2H-MoTe₂, F atom occupying a Te lattice site; G0W0 from r²SCAN + r²SCAN+rVV10 relaxation energies (remark: not converged with the cell's size; not checked against measurements); (+/0) defect level above the top of the valence band 0.69 eV